Relaxed structures from a DFT study of O on Si's site at the 90° Shockley partial in Si (Fd-3m)

They can include metastable forms and reference structures, such as a clean host or a free molecule. Learned potentials proposed many of the starting structures, and made any amorphous part.

The defect in the dipole's cell (OSi575), relaxed in r2SCAN:
576
Lattice="18.8433 -18.9121 -0.0004 21.0148 18.9121 -0.0003 0 0 15.3992" pbc="T T T"
Si 16.46 -12.988 0.04
Si 23.09 -12.986 0.049
Si 18.674 -12.204 0.039
Si 25.261 -12.144 0.045
Si 11.947 -9.822 0.023
Si 18.635 -9.845 0.001
Si 25.23 -9.807 0.002
Si 7.475 -6.661 0.047
Si 9.704 -5.788 0.044
Si 29.574 -5.845 0.017
O 27.454 -0.359 0.028
Si 30.839 3.481 0.024
Si 30.769 5.861 0.019
Si 32.988 6.704 0.034
Si 28.499 9.849 0.024
Si 15.152 12.192 0.042
Si 21.753 12.205 0.036
Si 17.331 13.011 0.042
Si 23.97 12.989 0.044
Si 21.013 -16.151 0.097
Si 16.563 -15.347 0.078
Si 29.519 -3.464 0.087
Si 9.693 -3.371 0.068
Si 5.064 -2.751 0.105
Si 31.702 -2.761 0.091
Si 35.368 2.765 0.082
Si 8.652 2.902 0.132
Si 4.346 3.572 0.102
Si 17.23 15.364 0.091
Si 23.869 15.351 0.088
Si 19.411 16.163 0.094
Si 31.161 -0.453 0.247
Si 37.934 -0.391 0.18
Si 2.479 0.401 0.186
Si 35.671 0.408 0.231
Si 4.738 -0.394 0.257
Si 9.092 0.623 0.535
Si 11.362 0.635 1.428
Si 15.747 -0.389 1.697
Si 24.658 0.362 1.739
Si 13.145 -3.469 1.827
Si 19.881 -3.547 1.842
Si 22.114 -2.754 1.842
Si 15.445 -2.735 1.825
Si 22.396 -0.405 1.774
Si 18.012 0.397 1.76
Si 18.294 2.746 1.819
Si 25.01 2.703 1.81
Si 11.78 2.918 1.789
Si 27.342 3.375 1.788
Si 20.535 3.544 1.829
Si 13.993 3.611 1.807
Si 14.052 5.952 1.849
Si 15.294 -9.836 1.927
Si 21.949 -9.841 1.927
Si 28.517 -9.782 1.879
Si 17.524 -9.055 1.921
Si 24.147 -9.028 1.924
Si 17.551 -6.692 1.882
Si 24.163 -6.681 1.895
Si 30.703 -6.728 1.873
Si 13.082 -5.851 1.88
Si 19.782 -5.907 1.879
Si 26.374 -5.905 1.891
Si 32.881 -5.918 1.949
Si 26.435 -3.559 1.888
Si 27.372 5.788 1.867
Si 20.639 5.904 1.867
Si 29.61 6.618 1.941
Si 16.26 6.714 1.869
Si 22.876 6.685 1.873
Si 9.688 6.811 1.869
Si 29.613 9.025 1.95
Si 16.276 9.06 1.908
Si 22.904 9.05 1.914
Si 25.138 9.828 1.922
Si 11.889 9.856 1.873
Si 18.475 9.858 1.916
Si 17.7 -16.142 2.012
Si 19.897 -15.349 2.014
Si 13.099 -13.011 1.967
Si 19.791 -12.993 1.97
Si 15.324 -12.207 1.961
Si 21.989 -12.196 1.968
Si 10.816 -9.027 1.952
Si 10.825 -6.621 1.958
Si 6.318 -5.892 1.976
Si 32.805 -3.572 1.998
Si 6.244 -3.517 2.017
Si 34.958 -2.744 2.015
Si 8.464 -2.648 2.029
Si 31.979 2.685 1.99
Si 5.444 2.77 2.037
Si 34.2 3.531 1.998
Si 7.572 3.666 2.044
Si 7.511 5.999 1.975
Si 18.434 12.213 1.958
Si 25.109 12.203 1.961
Si 20.635 13 1.965
Si 20.528 15.357 2.009
Si 22.727 16.147 2.018
Si 28.519 -2.502 2.072
Si 1.407 -0.403 2.103
Si 34.494 -0.412 2.123
Si 39.011 0.409 2.093
Si 32.147 0.318 2.237
Si 5.807 0.422 2.206
Si 8.088 -0.309 2.393
Si 12.376 -0.298 3.424
Si 27.959 -0.145 3.356
Si 14.671 0.415 3.597
Si 28.429 2.383 3.639
Si 12.022 -2.641 3.744
Si 25.646 -0.489 3.66
Si 19.075 -0.401 3.698
Si 21.331 0.4 3.704
Si 21.626 2.75 3.747
Si 15.001 2.76 3.724
Si 17.226 3.544 3.747
Si 23.9 3.522 3.739
Si 10.779 3.767 3.74
Si 14.163 -9.055 3.847
Si 20.843 -9.063 3.847
Si 27.421 -9.05 3.812
Si 14.19 -6.671 3.81
Si 20.859 -6.71 3.812
Si 27.416 -6.731 3.808
Si 29.618 -6.013 3.795
Si 16.443 -5.903 3.802
Si 23.066 -5.919 3.814
Si 29.602 -3.697 3.79
Si 23.129 -3.577 3.786
Si 16.54 -3.538 3.76
Si 18.801 -2.752 3.764
Si 25.327 -2.807 3.782
Si 17.327 5.901 3.787
Si 23.985 5.887 3.789
Si 10.782 6.073 3.781
Si 26.246 6.634 3.785
Si 19.544 6.698 3.796
Si 12.997 6.765 3.777
Si 26.265 9.026 3.837
Si 12.991 9.09 3.796
Si 19.571 9.057 3.834
Si 21.789 9.843 3.842
Si 15.188 9.864 3.829
Si 21.011 -16.154 3.946
Si 16.558 -15.353 3.929
Si 16.456 -12.994 3.891
Si 23.086 -12.993 3.899
Si 18.67 -12.209 3.889
Si 25.257 -12.158 3.895
Si 11.923 -9.863 3.875
Si 18.63 -9.851 3.851
Si 25.224 -9.824 3.852
Si 7.473 -6.662 3.896
Si 9.703 -5.789 3.894
Si 9.693 -3.371 3.917
Si 35.36 2.758 3.933
Si 30.713 3.321 3.874
Si 30.707 5.757 3.875
Si 32.941 6.643 3.886
Si 28.496 9.849 3.872
Si 15.145 12.205 3.865
Si 21.753 12.204 3.882
Si 17.328 13.012 3.884
Si 23.97 12.988 3.89
Si 17.224 15.365 3.931
Si 23.87 15.35 3.934
Si 19.405 16.162 3.935
Si 31.747 -2.863 3.968
Si 5.065 -2.752 3.953
Si 37.896 -0.396 3.997
Si 2.481 0.399 4.032
Si 35.611 0.393 4.029
Si 8.654 2.902 3.981
Si 4.344 3.566 3.951
Si 4.739 -0.395 4.105
Si 31.257 -0.589 4.314
Si 9.095 0.622 4.385
Si 29.022 -0.679 5.314
Si 11.366 0.636 5.28
Si 15.742 -0.387 5.551
Si 22.386 -0.399 5.633
Si 18.005 0.399 5.617
Si 24.64 0.382 5.594
Si 11.782 2.919 5.639
Si 27.309 3.361 5.592
Si 28.521 -9.794 5.732
Si 30.724 -6.76 5.726
Si 17.548 -6.694 5.734
Si 24.152 -6.705 5.74
Si 13.079 -5.854 5.73
Si 19.778 -5.906 5.732
Si 26.357 -5.936 5.728
Si 26.419 -3.602 5.694
Si 13.143 -3.471 5.678
Si 19.874 -3.546 5.7
Si 28.647 -2.941 5.745
Si 15.441 -2.734 5.678
Si 22.103 -2.746 5.704
Si 18.293 2.749 5.669
Si 24.984 2.718 5.666
Si 20.535 3.546 5.677
Si 13.995 3.612 5.658
Si 27.358 5.78 5.683
Si 20.637 5.905 5.716
Si 14.053 5.953 5.698
Si 16.261 6.715 5.714
Si 22.874 6.686 5.719
Si 9.689 6.802 5.721
Si 16.275 9.062 5.748
Si 11.898 9.832 5.725
Si 13.093 -13.02 5.816
Si 19.787 -12.998 5.819
Si 15.319 -12.211 5.809
Si 21.984 -12.204 5.817
Si 21.943 -9.85 5.777
Si 15.291 -9.841 5.776
Si 17.522 -9.057 5.77
Si 10.81 -9.034 5.8
Si 24.138 -9.046 5.773
Si 10.822 -6.625 5.806
Si 32.908 -5.966 5.811
Si 6.316 -5.891 5.825
Si 31.961 2.654 5.838
Si 34.182 3.522 5.844
Si 7.511 5.994 5.825
Si 29.596 6.604 5.785
Si 29.608 9.016 5.795
Si 22.901 9.051 5.761
Si 25.135 9.829 5.764
Si 18.476 9.856 5.764
Si 18.434 12.211 5.802
Si 25.107 12.204 5.808
Si 20.635 12.999 5.811
Si 17.697 -16.146 5.859
Si 19.895 -15.354 5.862
Si 32.846 -3.636 5.869
Si 6.242 -3.518 5.866
Si 34.979 -2.756 5.872
Si 8.463 -2.649 5.878
Si 1.394 -0.407 5.938
Si 38.992 0.402 5.917
Si 5.443 2.768 5.886
Si 7.572 3.662 5.894
Si 20.528 15.356 5.852
Si 22.727 16.145 5.863
Si 34.6 -0.411 6.01
Si 5.807 0.42 6.055
Si 8.088 -0.31 6.242
Si 32.316 0.317 6.163
Si 12.379 -0.297 7.277
Si 28.02 0.303 7.266
Si 25.738 -0.414 7.478
Si 14.674 0.42 7.455
Si 16.54 -3.535 7.612
Si 23.19 -3.539 7.622
Si 25.413 -2.755 7.607
Si 18.798 -2.749 7.619
Si 12.022 -2.64 7.594
Si 19.076 -0.398 7.553
Si 21.331 0.406 7.564
Si 28.407 2.636 7.563
Si 15.002 2.767 7.579
Si 21.618 2.755 7.602
Si 17.23 3.548 7.601
Si 23.884 3.534 7.598
Si 10.778 3.764 7.591
Si 17.325 5.907 7.639
Si 23.98 5.896 7.64
Si 10.782 6.069 7.634
Si 26.242 6.634 7.621
Si 19.546 6.696 7.649
Si 12.998 6.759 7.631
Si 16.46 -12.989 7.738
Si 23.085 -12.996 7.748
Si 18.674 -12.202 7.737
Si 25.257 -12.163 7.745
Si 11.929 -9.85 7.724
Si 18.637 -9.843 7.7
Si 25.224 -9.83 7.702
Si 20.851 -9.051 7.696
Si 27.419 -9.055 7.661
Si 14.167 -9.047 7.696
Si 7.472 -6.662 7.743
Si 14.192 -6.666 7.66
Si 20.876 -6.694 7.66
Si 27.419 -6.738 7.652
Si 29.641 -6.073 7.665
Si 16.445 -5.899 7.653
Si 23.09 -5.893 7.658
Si 9.702 -5.789 7.742
Si 29.655 -3.778 7.67
Si 30.736 3.374 7.731
Si 30.722 5.789 7.724
Si 32.952 6.663 7.735
Si 26.263 9.026 7.677
Si 12.996 9.081 7.656
Si 19.57 9.056 7.686
Si 15.198 9.84 7.685
Si 21.789 9.84 7.694
Si 28.495 9.848 7.717
Si 15.167 12.171 7.725
Si 21.749 12.203 7.733
Si 17.34 13.002 7.737
Si 23.968 12.985 7.74
Si 21.011 -16.156 7.794
Si 16.562 -15.348 7.775
Si 9.692 -3.371 7.767
Si 31.778 -2.893 7.817
Si 5.061 -2.753 7.802
Si 35.366 2.76 7.778
Si 8.652 2.901 7.832
Si 4.343 3.564 7.8
Si 23.866 15.348 7.784
Si 17.245 15.354 7.783
Si 19.421 16.158 7.787
Si 4.733 -0.396 7.949
Si 37.948 -0.395 7.86
Si 2.473 0.396 7.873
Si 35.694 0.404 7.902
Si 31.328 -0.611 8.162
Si 9.091 0.622 8.235
Si 29.07 -0.623 9.093
Si 11.361 0.637 9.13
Si 15.753 -0.386 9.406
Si 24.687 0.401 9.43
Si 26.437 -3.589 9.535
Si 13.145 -3.467 9.528
Si 19.895 -3.539 9.543
Si 28.651 -2.889 9.547
Si 15.444 -2.732 9.53
Si 22.132 -2.736 9.541
Si 22.424 -0.388 9.478
Si 18.022 0.4 9.48
Si 24.989 2.745 9.52
Si 18.298 2.75 9.525
Si 11.78 2.919 9.492
Si 20.542 3.543 9.54
Si 27.285 3.489 9.492
Si 13.992 3.62 9.513
Si 15.297 -9.833 9.625
Si 21.948 -9.844 9.625
Si 28.52 -9.794 9.584
Si 17.528 -9.051 9.619
Si 10.816 -9.022 9.649
Si 24.143 -9.038 9.62
Si 30.736 -6.783 9.602
Si 17.556 -6.687 9.582
Si 24.163 -6.694 9.585
Si 19.789 -5.898 9.579
Si 26.368 -5.926 9.57
Si 13.082 -5.848 9.58
Si 20.641 5.903 9.572
Si 27.347 5.861 9.558
Si 14.047 5.964 9.561
Si 29.604 6.631 9.636
Si 16.26 6.715 9.572
Si 22.879 6.683 9.579
Si 9.688 6.802 9.572
Si 22.903 9.049 9.615
Si 29.613 9.034 9.644
Si 16.275 9.06 9.614
Si 11.902 9.817 9.592
Si 25.14 9.819 9.617
Si 18.476 9.855 9.619
Si 17.706 -16.142 9.706
Si 19.901 -15.349 9.71
Si 13.102 -13.009 9.663
Si 19.792 -12.993 9.668
Si 15.327 -12.204 9.657
Si 21.988 -12.199 9.666
Si 10.825 -6.617 9.656
Si 32.921 -5.989 9.66
Si 6.315 -5.892 9.673
Si 32.877 -3.665 9.713
Si 6.24 -3.517 9.715
Si 34.999 -2.76 9.719
Si 8.461 -2.648 9.727
Si 31.979 2.668 9.684
Si 5.441 2.767 9.737
Si 34.197 3.533 9.691
Si 7.57 3.661 9.744
Si 7.51 5.992 9.677
Si 18.434 12.209 9.661
Si 25.108 12.198 9.658
Si 20.636 12.996 9.666
Si 20.529 15.353 9.71
Si 22.729 16.143 9.718
Si 1.415 -0.406 9.796
Si 34.648 -0.409 9.849
Si 39.026 0.409 9.779
Si 5.799 0.418 9.903
Si 32.382 0.331 9.983
Si 8.082 -0.31 10.091
Si 12.375 -0.297 11.124
Si 28.072 0.348 11.057
Si 25.794 -0.401 11.317
Si 14.668 0.418 11.299
Si 25.427 -2.738 11.446
Si 12.02 -2.64 11.443
Si 19.115 -0.397 11.412
Si 21.391 0.398 11.433
Si 28.425 2.673 11.399
Si 15.001 2.763 11.426
Si 10.777 3.768 11.443
Si 18.643 -9.837 11.549
Si 25.227 -9.822 11.55
Si 14.174 -9.04 11.545
Si 20.857 -9.045 11.545
Si 27.422 -9.041 11.51
Si 14.198 -6.659 11.508
Si 20.885 -6.687 11.508
Si 27.424 -6.721 11.5
Si 29.636 -6.02 11.511
Si 16.452 -5.894 11.501
Si 23.099 -5.884 11.503
Si 29.654 -3.714 11.509
Si 16.552 -3.531 11.459
Si 23.204 -3.528 11.466
Si 18.816 -2.746 11.464
Si 21.638 2.751 11.464
Si 17.227 3.547 11.451
Si 23.91 3.524 11.471
Si 17.327 5.905 11.492
Si 23.989 5.89 11.502
Si 10.78 6.075 11.488
Si 19.546 6.698 11.5
Si 26.245 6.652 11.507
Si 12.992 6.776 11.499
Si 26.264 9.037 11.546
Si 12.984 9.106 11.539
Si 19.572 9.057 11.539
Si 21.791 9.842 11.546
Si 15.192 9.852 11.548
Si 21.011 -16.154 11.646
Si 16.575 -15.342 11.623
Si 16.468 -12.982 11.587
Si 23.087 -12.992 11.598
Si 18.681 -12.197 11.586
Si 25.258 -12.156 11.595
Si 11.936 -9.84 11.572
Si 7.473 -6.656 11.593
Si 9.703 -5.785 11.592
Si 9.691 -3.368 11.616
Si 31.81 -2.906 11.643
Si 35.384 2.769 11.623
Si 30.753 3.398 11.573
Si 30.733 5.809 11.569
Si 32.963 6.675 11.582
Si 28.497 9.857 11.57
Si 15.154 12.185 11.599
Si 21.753 12.204 11.586
Si 17.334 13.005 11.595
Si 23.971 12.983 11.592
Si 23.869 15.347 11.636
Si 17.234 15.356 11.647
Si 19.414 16.159 11.644
Si 5.064 -2.752 11.655
Si 37.963 -0.392 11.71
Si 2.477 0.399 11.734
Si 35.719 0.413 11.749
Si 8.652 2.903 11.683
Si 4.344 3.567 11.651
Si 4.736 -0.395 11.807
Si 31.441 -0.614 11.95
Si 9.089 0.622 12.084
Si 29.227 -0.57 12.809
Si 11.36 0.635 12.979
Si 15.747 -0.387 13.246
Si 18.012 0.399 13.313
Si 24.815 0.37 13.331
Si 11.779 2.917 13.34
Si 28.517 -9.776 13.438
Si 17.561 -6.683 13.43
Si 24.169 -6.683 13.433
Si 19.795 -5.897 13.428
Si 26.375 -5.899 13.415
Si 13.084 -5.847 13.428
Si 26.443 -3.557 13.383
Si 13.146 -3.466 13.375
Si 19.905 -3.536 13.392
Si 28.647 -2.797 13.396
Si 15.446 -2.733 13.374
Si 22.147 -2.74 13.393
Si 22.499 -0.398 13.357
Si 18.295 2.749 13.371
Si 25.034 2.724 13.393
Si 27.344 3.438 13.376
Si 20.537 3.545 13.384
Si 13.993 3.609 13.36
Si 27.371 5.83 13.428
Si 20.64 5.905 13.42
Si 14.052 5.95 13.406
Si 16.26 6.715 13.422
Si 22.878 6.685 13.429
Si 9.689 6.816 13.424
Si 13.115 -12.994 13.511
Si 19.792 -12.991 13.519
Si 15.337 -12.194 13.506
Si 21.989 -12.195 13.516
Si 15.303 -9.825 13.474
Si 21.951 -9.84 13.475
Si 10.82 -9.017 13.499
Si 17.533 -9.046 13.468
Si 24.148 -9.028 13.468
Si 30.686 -6.674 13.498
Si 10.827 -6.614 13.504
Si 6.317 -5.891 13.527
Si 32.896 -5.95 13.531
Si 32.009 2.699 13.514
Si 34.22 3.55 13.532
Si 7.512 6.002 13.527
Si 29.615 6.64 13.487
Si 29.616 9.041 13.493
Si 16.277 9.06 13.465
Si 22.904 9.051 13.466
Si 25.139 9.827 13.478
Si 11.878 9.895 13.464
Si 18.477 9.856 13.469
Si 18.436 12.211 13.512
Si 25.109 12.203 13.514
Si 20.636 13 13.517
Si 17.703 -16.141 13.561
Si 19.899 -15.348 13.563
Si 32.824 -3.621 13.599
Si 6.242 -3.517 13.567
Si 34.969 -2.751 13.578
Si 8.462 -2.648 13.579
Si 39.01 0.409 13.645
Si 5.443 2.771 13.587
Si 7.571 3.668 13.595
Si 20.53 15.357 13.562
Si 22.73 16.146 13.569
Si 1.407 -0.404 13.654
Si 34.672 -0.395 13.694
Si 5.805 0.422 13.756
Si 32.426 0.365 13.808
Si 8.085 -0.309 13.943
Si 12.376 -0.299 14.973
Si 28.906 0.326 14.962
Si 14.67 0.414 15.147
Si 19.09 -0.399 15.24
Si 21.352 0.4 15.247
Si 16.453 -5.892 15.349
Si 23.166 -3.576 15.327
Si 16.549 -3.531 15.305
Si 25.382 -2.831 15.328
Si 18.81 -2.748 15.308
Si 12.022 -2.642 15.293
Si 25.8 -0.535 15.283
Si 21.628 2.75 15.303
Si 28.596 2.67 15.266
Si 15.002 2.759 15.275
Si 17.227 3.545 15.298
Si 23.898 3.522 15.305
Si 10.777 3.767 15.29
Si 17.327 5.903 15.34
Si 23.988 5.887 15.346
Si 10.781 6.073 15.333
Si 19.545 6.698 15.348
Si 12.995 6.765 15.331
Si 20.848 -9.058 15.396
Si 14.182 -9.03 15.395
Si 27.425 -9.016 15.362
Si 14.201 -6.654 15.358
Si 20.87 -6.705 15.36
Si 27.416 -6.688 15.358
Si 23.082 -5.918 15.358
Si 26.249 6.634 15.357
Si 26.268 9.026 15.397
Si 12.99 9.09 15.358
Si 19.572 9.057 15.388
Si 21.79 9.843 15.395
Si 15.19 9.856 15.393
